First-principles data

## anti-CdCl2-type Y2C, shear strain of +3.38% between the [11-20] and [0001] directions
DFT-LDA results
electronic DOS in a window of about ±0.2 eV centered on the Fermi energy: 0.960 states/eV per atom
mean carrier speed at the Fermi energy: 2.194 10⁵ m/s

## Pd6AuAg (space group No. 123), lattice fixed to that of Pd6AuCu
GGA-PBEsol results
remark: doubtful
electronic DOS in a window of about ±0.2 eV centered on the Fermi energy: 0.997 states/eV per atom

## Hf2CoSi2 (space group No. 12), +3% (001) biaxial strain, out-of-plane dimension fixed
DFT-LDA results
electronic DOS in a window of about ±0.2 eV centered on the Fermi energy: 0.698 states/eV per atom

## NiAgCu2Al6 (space group No. 156)
HSE03+SOC results
electronic DOS in a window of about ±0.2 eV centered on the Fermi energy: 0.252 states/eV per atom

## WPt2Co (space group Cmcm)
AM05 results
electronic DOS in a window of about ±0.2 eV centered on the Fermi energy: 0.913 states/eV per atom
degree of spin polarisation around EF: -33.67 %
maximum local spin moment: 0.419 μB

## Nb2Ti3Cu4 (space group No. 164)
r2SCAN meta-GGA results
electronic DOS in a window of about ±0.2 eV centered on the Fermi energy: 1.298 states/eV per atom
Hill-averaged shear modulus GH: 15.32 GPa
VRH Young's modulus: 44.48 GPa
c11: 194.9 GPa
c12: 144.8 GPa
c13: 120.9 GPa

## YbPdAs (space group No. 189)
HSE06 hybrid DFT results
remark: doubtful: the pseudopotential, basis or grid may have caused an error
electronic DOS in a window of about ±0.2 eV centered on the Fermi energy: 0.357 states/eV per atom

## RuNiF6 (space group No. 148), lattice fixed to that of FeNiF6
GGA-PBEsol results
electronic DOS in a window of about ±0.2 eV centered on the Fermi energy: 0.556 states/eV per atom
degree of spin polarisation around EF: -99.82 %
maximum local spin moment: 1.679 μB

## WAs2 (space group No. 12), +2.4% (001) biaxial strain, out-of-plane dimension fixed
GGA-PBEsol results
electronic DOS in a window of about ±0.2 eV centered on the Fermi energy: 0.440 states/eV per atom
total energy per atom referenced to zero strain: 20.50 meV per atom
average in-plane stress (tensile positive): 7.708 GPa

## In3PSb2 (space group No. 123)
OFR2 results
electronic DOS in a window of about ±0.2 eV centered on the Fermi energy: 0.527 states/eV per atom

## NbSiSe (space group No. 129), biaxial ε∥ = -0.8%, (001) plane
SOGGA results
electronic DOS in a window of about ±0.2 eV centered on the Fermi energy: 0.446 states/eV per atom

## Nb5S2 (space group No. 139)
r2SCAN+D3(BJ) results
electronic DOS in a window of about ±0.2 eV centered on the Fermi energy: 0.653 states/eV per atom
c11: 286.5 GPa
c12: 144.7 GPa
c13: 66.04 GPa
c33: 127.4 GPa
c44: -4.07 GPa

## NbB4 (space group No. 71)
HISS results
electronic DOS in a window of about ±0.2 eV centered on the Fermi energy: 0.238 states/eV per atom
Hill-averaged shear modulus GH: 222.2 GPa
VRH Young's modulus: 522.3 GPa
νH: 0.175
speed of sound (longitudinal, polycrystalline): 10.56 km s⁻¹
speed of sound (shear waves, polycrystal): 6.625 km s⁻¹

## Ti4Pd3Au (space group No. 6), lattice fixed to that of Zr4Pd3Au
r2SCAN meta-GGA results
electronic DOS in a window of about ±0.2 eV centered on the Fermi energy: 1.126 states/eV per atom

## Zr2N2Te (space group No. 164), under uniaxial strain of +0.75% in the [11-20] direction
r2SCAN-L results
electronic DOS in a window of about ±0.2 eV centered on the Fermi energy: 0.113 states/eV per atom

## SrScNi2Ga2 (space group No. 164), lattice fixed to that of SrScPt2Ga2
rev-vdW-DF2 results
remark: doubtful: a control may not isolate what it is meant to, or may not be quite as described
electronic DOS in a window of about ±0.2 eV centered on the Fermi energy: 0.750 states/eV per atom

## NiAuAgIn (space group No. 216)
BLYP results
electronic DOS in a window of about ±0.2 eV centered on the Fermi energy: 0.488 states/eV per atom
mean carrier speed at the Fermi energy: 7.782 10⁵ m/s

## Mg3RuPd2InGa2 (space group No. 38)
r2SCAN meta-GGA results
electronic DOS in a window of about ±0.2 eV centered on the Fermi energy: 0.332 states/eV per atom
Hill-averaged shear modulus GH: 38.76 GPa
VRH Young's modulus: 103.0 GPa
νH: 0.328
speed of sound (longitudinal, polycrystalline): 4.656 km s⁻¹
speed of sound (shear waves, polycrystal): 2.354 km s⁻¹

## Ag3Zn (space group No. 225)
rMGGAC results
electronic DOS in a window of about ±0.2 eV centered on the Fermi energy: 0.269 states/eV per atom
mean carrier speed at the Fermi energy: 13.79 10⁵ m/s

## MoOBr2 (space group No. 12), pressurized to 6 GPa
rev-vdW-DF2 results
electronic DOS in a window of about ±0.2 eV centered on the Fermi energy: 0.361 states/eV per atom

## BaCuTe2 (space group No. 129), biaxial ε∥ = +0.5%, (001) plane
r2SCAN meta-GGA results
electronic DOS in a window of about ±0.2 eV centered on the Fermi energy: 0.232 states/eV per atom
total energy per atom referenced to zero strain: 0.484 meV per atom
average in-plane stress (tensile positive): 0.432 GPa

## Pd5Ag (space group No. 12)
r2SCAN+D3(BJ)-ATM results
electronic DOS in a window of about ±0.2 eV centered on the Fermi energy: 1.591 states/eV per atom

## Sn2VSe5Te (space group No. 156)
DFT-LDA results
electronic DOS in a window of about ±0.2 eV centered on the Fermi energy: 0.526 states/eV per atom
degree of spin polarisation around EF: 57.35 %
maximum local spin moment: 1.325 μB

## RuNi5Cu2 (space group No. 187), pressurized to 10 GPa
r2SCAN meta-GGA results
electronic DOS in a window of about ±0.2 eV centered on the Fermi energy: 1.218 states/eV per atom
degree of spin polarisation around EF: -65.44 %
maximum local spin moment: 0.769 μB